DFT results

monoclinic HfNb2Sn (#11) by r2SCAN+SOC (remark: doubtful: it includes the strain energy of another functional's geometry) -> formation energy -0.22 eV/atom
triple perovskite Ba3CoTa2O9, Zr substitutional on Ta, site fraction 1/4 by r²SCAN -> net spin moment of the cell 7 μB, largest spin moment on one atom 2.926 μB
hexagonal MoTiTe4 (#187) by r2SCAN+rVV10 -> density of states within about 0.4 eV of the Fermi level 0.307 states/eV per atom
rhombohedral Hf2Zr3C2N3 (#160) by HSE06 (remark: doubtful) -> density of states within about 0.4 eV of the Fermi level 0.172 states/eV per atom
triclinic Ti4Ir3 (#2), neutral Ti-site vacancy (site 5 of 5), supercell of 28 atoms, under titanium-rich conditions by r2SCAN+SOC (remark: doubtful: it includes the strain energy of another functional's geometry) -> formation energy 2.62 eV
SrMg2PtGa, thin (100)-oriented layer, approx. thickness 9 Å, Al instead of the outermost Ga by HSE06 -> calculated band gap 0.00 eV
α-TeO2, Ir substitutional on Te, site fraction 1/8 by rev-vdW-DF2 (remark: doubtful: it includes the strain energy of another functional's geometry) -> substitution energy 2.70 eV
BaPd2Al (R-3m) by r²SCAN -> lattice constant a 4.388 Å, lattice constant c 17.11 Å
monoclinic NaSeAsS (#9), neutral S antisite on the Se site, relative to the pure elements, supercell of 32 atoms by SevenNet-l3i5 (machine-learned potential) -> formation energy -0.03 eV
hexagonal MnGe(10-10) slab (#191), film 7.2 angstroms in thickness by HISS -> density of states within about 0.2 eV of the Fermi level 0.363 states/eV per atom, spin polarisation near the Fermi level -28.76 %, largest spin moment on one atom 4.007 μB
tetragonal Zr5Al3(101) slab (#140), film 7.2 angstroms in thickness by HSE06 -> density of states within about 0.2 eV of the Fermi level 0.828 states/eV per atom
BaZn2Sb2, thin (100)-oriented layer, ~13 Å thick, indexed on the ordered crystal's axes, outermost Zn replaced by Cd by HSE06 -> work function 3.77 eV
cubic HfVF6 (#225), Cl substitutional on F, Cl doping level: 16.7% by PBEsol -> net spin moment of the cell 3 μB, largest spin moment on one atom 2.303 μB
cubic NbRh7 (#225), neutral Nb antisite on the Rh site (next to 12 Rh), supercell size: 32 atoms by HSE06 -> density of states within about 0.4 eV of the Fermi level 0.723 states/eV per atom
ZrTe, neutral Te-site vacancy in a sheet, supercell size: 36 atoms by HSE12s (remark: doubtful) -> calculated gap between filled and empty levels 0.056 eV, net spin moment of the cell 2 μB
tetragonal ScPt2Si2(100) slab (#129), film 5.8 angstroms in thickness by PBEsol (remark: doubtful) -> density of states within about 0.2 eV of the Fermi level 0.655 states/eV per atom
orthorhombic BaPtZn3(010) slab (#36), film 18.0 angstroms in thickness by HSE06 (remark: doubtful: it includes the strain energy of another functional's geometry) -> surface energy 0.48 J/m2
monoclinic Sc8AgGa2 (#12), neutral Sc-site vacancy (10-fold site), supercell size: 33 atoms by PBEsol -> density of states within about 0.4 eV of the Fermi level 1.273 states/eV per atom
CaMgIn (P4/nmm), (100) surface, 17.8 Å film by r²SCAN (remark: doubtful) -> density of states within about 0.2 eV of the Fermi level 0.496 states/eV per atom
monoclinic ordered Sc2Se1.5S0.5Te (#8) by LDA (remark: doubtful: the gap is so narrow that the bands may be inverted) -> hole mass (harmonic mean over directions) 0.409 m_e
tetragonal Pd3Al(101) slab (#140), film 8.9 angstroms in thickness by r²SCAN -> mean distance to the nearest neighbour 2.506 Å, distance between the film's outermost nuclei 6.960 Å, shortest distance between two atoms 2.465 Å
trigonal CoAl6Ge2 (#157), neutral Al-site vacancy (10-fold site), relative to the pure elements, supercell of 27 atoms by r²SCAN (remark: doubtful) -> formation energy 1.29 eV
rhombohedral BiFeO3 (R3c), Ga substituting for Fe, 1 in 8 by r²SCAN -> lattice constant a 5.573 Å, lattice constant c 13.87 Å, mean distance from the doped site to its 6 nearest neighbours 2.011 Å, change in volume per atom -0.155 %
orthorhombic SrPdNiGa5(010) slab (#44), film 14.2 angstroms in thickness by HSE12s (remark: doubtful: it includes the strain energy of another functional's geometry) -> surface energy 1.11 J/m2